{"compound": "Nb2PtSi2", "space_group": "#71", "method": "DFT (r2SCAN)", "E_f [eV per atom]": -0.78}
{"compound": "AgTi5", "space_group": "#187", "method": "PET-MAD-S 1.6 (machine-learned potential)", "E_f [eV per atom]": 0.05}
{"compound": "MgGa2Te4", "space_group": "#82", "method": "PET-OMat-S (machine-learned potential)", "E_f [eV per atom]": -0.49}
{"compound": "Sc3Y2GaN6", "space_group": "#187", "method": "PET-MAD-S 1.6+D3(BJ) (machine-learned potential)", "E_f [eV per atom]": -1.71}
{"compound": "Sc2ZrN3", "space_group": "P-3m1", "method": "DFT (r2SCAN)", "E_f [eV per atom]": -2.15}
{"compound": "AuCu", "space_group": "P-6m2", "method": "mBEEF", "E_f [eV per atom]": -0.02, "measured": "AuCu (AuCu I, P4/mmm): formation enthalpy = -17.9 kJ/mol (298 K)"}
{"compound": "RuNi3Si2", "space_group": "#99", "method": "hybrid DFT (HSE06)", "E_f [eV per atom]": -0.54}
{"compound": "RbZnInBr6", "space_group": "P312", "method": "PBEsol+D3(BJ)", "E_f [eV per atom]": -1.29}